First-principles data

Compound & Symmetry & Theory & Result \\
\hline
C1b AgMgAs & - & HSE06 & calculated minimum direct band gap 0.16 eV; calculated fundamental gap including spin–orbit effects 0.09 eV; calculated direct band gap with SOC 0.09 eV \\
Mn(AsF6)2 & I-42d & HSE06 & calculated minimum direct band gap 5.94 eV \\
BaP4O11 & P2_1/c & HSE06 & calculated minimum direct band gap 7.14 eV; calculated fundamental gap including spin–orbit effects 7.11 eV \\
AlSr3As3 & Cmce & HSE06 & calculated minimum direct band gap 1.58 eV; calculated fundamental gap including spin–orbit effects 1.53 eV \\
IrPtSr2O6 & C2/m & HSE06 & calculated minimum direct band gap 1.20 eV \\
ScCu2YTe4 & P2/m & GW (G0W0@r2SCAN) & calculated minimum direct band gap 1.29 eV; quasi-particle pole strength at the valence band top 0.75; quasiparticle residue at the bottom of the conduction band 0.74; calculated direct band gap with SOC 1.10 eV \\
ScAuSrSe3 & Cmcm & r2SCAN & calculated minimum direct band gap 1.29 eV; calculated fundamental gap including spin–orbit effects 1.13 eV \\
KGa2Cl7 & Pna21 & HSE06 & calculated minimum direct band gap 5.81 eV; calculated fundamental gap including spin–orbit effects 5.79 eV \\
IrBaKH6 & F-43m & r2SCAN & calculated minimum direct band gap 3.48 eV; calculated fundamental gap including spin–orbit effects 3.02 eV \\
Ir2La5O12 & C2/m & HSE06 & calculated minimum direct band gap 0.83 eV \\
vacancy-ordered double perovskite TiRb2I6 & - & HSE06 & calculated minimum direct band gap 1.74 eV; calculated fundamental gap including spin–orbit effects 1.55 eV; calculated direct band gap with SOC 1.57 eV \\
monoclinic indium vanadate & C2/m & HSE06 & calculated minimum direct band gap 4.66 eV; calculated fundamental gap including spin–orbit effects 4.53 eV \\
C10H20Cl3NbO2 & P-1 & HSE06 & calculated minimum direct band gap 3.38 eV; calculated fundamental gap including spin–orbit effects 3.38 eV \\
ScBe2KF8 & C2/m & HSE06 & calculated minimum direct band gap 8.43 eV; calculated fundamental gap including spin–orbit effects 8.43 eV \\
SnPtS4 & P2/m & GW (G0W0@r2SCAN) & calculated minimum direct band gap 2.21 eV; quasi-particle pole strength at the valence band top 0.74; quasiparticle residue at the bottom of the conduction band 0.76; calculated fundamental gap including spin–orbit effects 1.92 eV; calculated direct band gap with SOC 2.24 eV \\
Ca2Ge(PO4)2·2H2O & P-1 & HSE06 & calculated minimum direct band gap 5.46 eV; calculated fundamental gap including spin–orbit effects 5.18 eV \\
C10H18MgN12O6 & P-1 & HSE06 & calculated minimum direct band gap 4.11 eV; calculated fundamental gap including spin–orbit effects 4.11 eV \\
mullite-type Al4Bi2O9 & - & HSE06 & calculated minimum direct band gap 4.09 eV; calculated fundamental gap including spin–orbit effects 3.92 eV; calculated direct band gap with SOC 3.92 eV \\
Ge3As2P & C2/m & HSE06 & calculated minimum direct band gap 1.11 eV; calculated fundamental gap including spin–orbit effects 0.98 eV \\
C4H14Na2O9S4 & Pc & r2SCAN+rVV10 & calculated minimum direct band gap 4.35 eV \\
Pa2MnCdO8 & C2 & r2SCAN & calculated minimum direct band gap 1.94 eV; calculated fundamental gap including spin–orbit effects 1.83 eV \\
CdMn2SnCl8 & P2/m & HSE06 & calculated minimum direct band gap 3.84 eV; calculated fundamental gap including spin–orbit effects 3.67 eV \\
Au2Cs3F & Cmcm & HSE06 & calculated minimum direct band gap 2.56 eV; calculated fundamental gap including spin–orbit effects 2.53 eV; calculated direct band gap with SOC 2.53 eV \\
Ag2BO2F & Cmcm & HSE06 & calculated minimum direct band gap 2.69 eV; calculated fundamental gap including spin–orbit effects 2.68 eV \\
GaAlSb2 & R3m & HSE06 & calculated minimum direct band gap 1.05 eV; calculated fundamental gap including spin–orbit effects 0.82 eV; calculated direct band gap with SOC 0.82 eV \\
half-Heusler NiZrGe & F-43m & r2SCAN & calculated minimum direct band gap 1.29 eV \\
W3TiK2O12 & R-3m & HSE06 & calculated minimum direct band gap 3.96 eV; calculated fundamental gap including spin–orbit effects 3.73 eV; calculated direct band gap with SOC 3.82 eV \\
Ba3Tl4O9 & R3 & HSE06 & calculated minimum direct band gap 0.98 eV; calculated fundamental gap including spin–orbit effects 0.93 eV; calculated direct band gap with SOC 0.93 eV \\
FeAc2LiO6 & Fm-3m & HSE06 & calculated minimum direct band gap 2.80 eV; calculated fundamental gap including spin–orbit effects 2.49 eV \\
PuBaNa2Cl8 & P2/m & HSE06 & calculated minimum direct band gap 1.59 eV \\
Tl2CmP2S7 & C2/m & HSE06 & calculated minimum direct band gap 3.06 eV; calculated fundamental gap including spin–orbit effects 2.99 eV \\
NpLiRbO3 & Cmcm & r2SCAN+U & calculated minimum direct band gap 1.86 eV; calculated fundamental gap including spin–orbit effects 1.82 eV \\